DFT results

Bi4YIn3O12 (space group P1) was studied in r2SCAN, where its formation enthalpy equals -1.8 eV per atom.
The point defect Zn_Ni in hexagonal nickel nitride (1 out of 18) was studied in HSE06, where its D(E) averaged from about 0.4 eV below to about 0.4 eV above EF equals 0.313 states/eV per atom.
Re2VSe5Te (space group Cm) was studied in OFR2, where its D(E) averaged from about 0.4 eV below to about 0.4 eV above EF equals 0.411 states/eV per atom.
Within r2SCAN, the point defect Li_Cu in Pt7Cu2 (space group P-31m) (1 out of 6) is found to have a ΔE_sub of -1.2 eV.
Within HSE06, Cs2AuCuSe2 (space group C2/m) is found to have a minimum distance between any two atoms of 2.290 angstrom.
LaAg4 (space group Cmcm) was studied in PBEsol, where its theoretical electronic band gap equals 0.0 eV.
a hexagonal lanthanum oxide(10-11) slab (space group P-3m1) (thickness t = 8.9 Å) was studied in HSE06, where its theoretical Eg (direct) equals 2.147 eV. As measured, La2O3 (C-form, Ia-3) has an optical gap of 5.6 eV (film, onset of strong absorption, UV absorption edge).
The neutral point defect Mg_i in MgLa5Sc2 (space group I4mm) (32-atom host supercell, chemical potentials taken from the elemental phases) was studied in MACE-MPA-0 (machine-learned potential) (remark: doubtful: it relaxed to a cell whose proportions differ from the given one's by over 8%), where its formation energy E_f equals 1.0 eV.